First-principles data

a-InGaZnO4 (cooling rate 270 K/ps), Ga atom (bonded to 5 O; 3.53 Å from the defect) at an O vacancy (charge +2; the missing O was bonded to 3 In; nearest metals In at 2.3 Å, In at 2.5 Å, In at 2.7 Å, In at 3.2 Å and Ga at 3.5 Å); DFT (r2SCAN) (remark: such values missed their lab check; a learned potential made the glass; the sign means little, as η is near 1); nuclear quadrupole coupling constant C_Q of ⁷¹Ga: 14.2 MHz; ηQ: 0.97
non-crystalline Ga-Zn oxide of metal composition Ga:Zn = 1:1, Zn atom (bonded to 4 O at 1.88 to 2.07 Å), defect-free, melt-quenched sample 2; DFT (r2SCAN) (remark: such values missed their lab check; a learned potential made the glass); ⁶⁷Zn quadrupole coupling constant (C_Q): -22.9 MHz; ηQ: 0.31
baddeleyite-type hafnium oxide, aluminum at the hafnium position paired with the hydrogen interstitial, net magnetization 1 μB (q = -1), 0 μB (q = -2), metastable geometry for q = -1; DD-r2SCAN (remark: one charge is never the lowest (negative U); it has rearranged away from the named sites; one vibration describes it poorly; such values missed their lab check); Huang–Rhys factor on the q = -1 potential energy surface, starting from the q = -2 structure: 52; effective phonon energy at charge -1, -1/-2 configuration coordinate: 30 meV; Huang–Rhys factor on the q = -2 potential energy surface, starting from the q = -1 structure: 47; effective phonon energy at charge -2, -1/-2 configuration coordinate: 40 meV; photoluminescence linewidth at 0 K for recombination of a conduction-band electron with the defect in charge state -1: 0.59 eV
gaseous ZnCl2(NMe3), name: dichloro(trimethylamine)zinc; binary-encounter-Bethe (BEB) theory on Hartree-Fock orbitals with an ωB97M-V threshold (remark: not checked against measurements); ⟨σ_ion v⟩ for Maxwellian electrons at kT_e = 2 eV: 4.4e-16 m³/s; ⟨σ_ion v⟩ for Maxwellian electrons at kT_e = 3 eV: 3.7e-15 m³/s; ⟨σ_ion v⟩ for Maxwellian electrons at kT_e = 5 eV: 2.4e-14 m³/s; ⟨σ_ion v⟩ for Maxwellian electrons at kT_e = 10 eV: 1.3e-13 m³/s
an isolated pair of neutral Be and I atoms, lowest electronic state found, relative to the separate atoms; scalar-relativistic CCSD(T) (remark: not checked against measurements); potential energy of interaction with the atoms 1 Å apart: 51.13 eV; potential energy of interaction with the atoms 1.1 Å apart: 34.78 eV; potential energy of interaction with the atoms 1.2 Å apart: 23.20 eV; potential energy of interaction with the atoms 1.3 Å apart: 14.90 eV; potential energy of interaction with the atoms 1.4 Å apart: 8.992 eV; potential energy of interaction with the atoms 1.5 Å apart: 4.865 eV
monoclinic zirconia (P2_1/c), titanium at the zirconium position; DFT (r2SCAN) (remark: the spin is unsure); unpaired-spin count for q = 0: 0.0; unpaired-spin count for q = -1: 1; unpaired-spin count for q = -2: 2; Ti local moment for q = -1 (PAW sphere): 0.86 μB; Ti local moment for q = -2 (PAW sphere): 1.35 μB
bare (100)-oriented copper surface, ordered monolayer of the phosphonic acid C8H19O3P (R-PO(OH)2 → RPO3H* + ½ H2, R = octyl), 4.51 molecules/nm², 2 per cell; rev-vdW-DF2 (remark: this kind of calculation missed its lab check; such tilts were far too large); average angle between the molecular tails and the surface normal: 38 deg
HZO (Pc), lanthanum at the hafnium position, polar orthorhombic phase, Hf and Zr in alternate (001) planes, charge 0, spin 1/2, about C1 symmetry, nucleus: Zr with 7 O at 2.03 to 2.27 Å, 2.27 Å from the atom with the most spin; hybrid DFT (HSE06) (remark: a lower, rearranged state exists; the defect's images may have set the spin's place; the isotropic part is numerically unsure by about 3 MHz; the isotropic part lacks core polarization); isotropic hyperfine parameter a for zirconium-91: 4.58 MHz
CaIrSn2 (Cmcm), geometry optimized at the r²SCAN level, axis convention a < c < b; PBEsol + Boltzmann transport with a constant mean free path (remark: the same calculation in r2SCAN missed its lab check); 1/(e·abs(mean RH)) at 295 K: 1.69 ×10²² cm⁻³; Hall mobility per nm of mean free path at 295 K: 1.85 cm²/Vs
hydrogen-terminated germanium (110) with one Ge-H bond per top-layer atom, etch step (*Ge)(*GeH)2GeH + H2O(g) + H2O(g) → (*Ge)(*GeH)2Ge(OH) + H2(g) + H2O(g) (H2O replacing H, with a second H2O as the proton's relay), simulation box with 1.36 nm² in-plane area; r2SCAN+rVV10 (remark: its k-points omit Γ, so the gap may be too wide); calculated initial thin-slab band gap including surface states: 2.13 eV; calculated transition-state bandgap of the thin slab with surface states: 2.00 eV; calculated electronic gap of the thin product slab (surface states included, no gas-phase products present): 2.12 eV
Sn at the (11-21)[1-100] symmetric tilt grain boundary of hcp Ru, Ru substitutional site, 1.9 Å off the boundary plane, 1 solute/0.84 nm²; DFT (r2SCAN) (remark: this method missed its lab check); segregation energy relative to a substitutional site in bulk Ru (negative = favorable segregation): -0.31 eV
Br-saturated Si(100)-2×1 (two Br per dimer, one on each Si), band of the Si-Br stretch of Br bonded to Si (mixed with the motion of the slab's own bonds; 8 modes per cell), computational cell 1.2 nm² in area; DFT (PBEsol) (remark: not checked against measurements; less sure, as it couples to atoms that were held; rough, from few k-points); IR intensity per cell summed over both in-plane directions: 86 km/mol
(0001) surface of wurtzite CoO bearing 5.7 bridging OH groups per square nanometre, representing cobalt native oxide, reaction O-H* + Hf(NMe2)4 → O-Hf(NMe2)3* + HNMe2 (Hf(NMe2)4 = tetrakis(dimethylamido)hafnium) at a full inhibitor layer of aniline (bound by aniline + OH* → C6H6N* + H2O; 3.6 per nm²), 1.40 nm² of surface per supercell; r2SCAN+rVV10; H–N distance between the reacting atoms in the transition state: 2.23 Å; Hf–O distance between the reacting atoms in the transition state: 2.59 Å; reacting O-H distance at the transition state, shortest of 3: 0.97 Å; longest reacting O–H distance at the TS (of 3): 3.05 Å; Hf–N distance between the reacting atoms in the transition state: 2.09 Å
tungsten (Im-3m), under (112)[11-1] shear, all other stress components relaxed; DFT (r2SCAN); ρv² of the slowest elastic wave under 21% shear strain: 49.3 GPa; ρv² of the slowest elastic wave under 28% shear strain: 10.4 GPa
HNMe2 adsorbed on GaN(0001), with NH2 on three in four of the top Ga atoms and NH3 on the rest, coverage 0.95 per nm², intact; RPBE-D3//r2SCAN+rVV10 (remark: not checked against measurements; the slab has an unscreened polarization field); Ead (negative values indicate attraction to the surface): -0.42 eV
single Ti atom on free-standing pristine h-BN monolayer; r2SCAN+rVV10 (remark: this method missed its lab check); depth of the deepest binding site below the free-atom energy (positive if bound): 0.84 eV; ETS (through-sheet penetration, free atom = 0): 3.82 eV; formation energy at the most stable site, referenced to bulk Ti: 4.04 eV; formation energy of the pass-through transition state, referenced to bulk Ti: 8.69 eV